Calculated properties

monoclinic Y3Pt4Ge4 (space group C2/m) by GGA-PBEsol => density of electronic states g(E) within roughly 0.4 eV on either side of the Fermi level 0.396 states/eV per atom
Zr6PdIn (space group Pm-3), Pb substituting for In, 1 in 4 by r2SCAN-L => density of electronic states g(E) within roughly 0.4 eV on either side of the Fermi level 1.058 states/eV per atom
MgGa (space group P-6m2), Ge substituting for Ga, 1 in 18 by DFT-LDA (remark: doubtful) => density of electronic states g(E) within roughly 0.4 eV on either side of the Fermi level 0.343 states/eV per atom
trigonal Ta2WMo5N8 (space group P3m1), P_N (site 3 of 8), doped with 12.5% phosphorus by GGA-PBEsol => density of electronic states g(E) within roughly 0.4 eV on either side of the Fermi level 0.405 states/eV per atom
monoclinic In4GaAs2N3 (space group C2/m) by SCAN+rVV10 => density of electronic states g(E) within roughly 0.4 eV on either side of the Fermi level 0.198 states/eV per atom
cubic InNiSn (space group F-43m) by GGA-PBEsol => density of electronic states g(E) within roughly 0.4 eV on either side of the Fermi level 0.380 states/eV per atom
tetragonal YNi2SiP (space group I4mm), neutral Si_Ni, 25 atoms/cell by v2-sregTM => density of electronic states g(E) within roughly 0.4 eV on either side of the Fermi level 0.357 states/eV per atom
SrCu (space group P63/mmc), Pt substituting for Cu (site 2 of 2), 1 in 16 by GGA-PBEsol => density of electronic states g(E) within roughly 0.4 eV on either side of the Fermi level 0.580 states/eV per atom
tetragonal Mo4Cr (space group I4/m), neutral Mo_Cr, 25 atoms/cell by GGA-PBEsol => density of electronic states g(E) within roughly 0.4 eV on either side of the Fermi level 0.717 states/eV per atom
L21 TiCu2Al, Ga_Ti, 1 out of 8 by GGA-PBEsol => density of electronic states g(E) within roughly 0.4 eV on either side of the Fermi level 0.418 states/eV per atom
tetragonal HfZrSn (space group P4/nmm), Pb_Sn, 1 out of 8 by r2SCAN-L => density of electronic states g(E) within roughly 0.4 eV on either side of the Fermi level 0.804 states/eV per atom
Ta4N5 (space group I4/m), P substituting for N (4-fold site), 1 in 20 by r²SCAN => density of electronic states g(E) within roughly 0.4 eV on either side of the Fermi level 0.212 states/eV per atom
Zr5C2N3 (space group I4/mmm) by BEEF-vdW => density of electronic states g(E) within roughly 0.4 eV on either side of the Fermi level 0.278 states/eV per atom
trigonal ZrTi5C6 (space group P-3m1), neutral V_Ti (site 3 of 3), 48 atoms/cell by optB88-vdW (remark: doubtful: the cell's symmetry or starting geometry may have kept it from a lower structure) => density of electronic states g(E) within roughly 0.4 eV on either side of the Fermi level 0.248 states/eV per atom
trigonal Zr6CN2 (space group P-31m), neutral V_Zr, 27 atoms/cell by HSE => density of electronic states g(E) within roughly 0.4 eV on either side of the Fermi level 0.525 states/eV per atom
CsCo2Se2 (space group I4/mmm), Zn substituting for Co, 25% Zn by DFT-LDA => density of electronic states g(E) within roughly 0.4 eV on either side of the Fermi level 0.876 states/eV per atom, spin polarization around the Fermi energy -8.00 %, net magnetic moment of the simulation cell (spin only) 3.075 μ_B, maximum atom-resolved spin moment 0.990 μ_B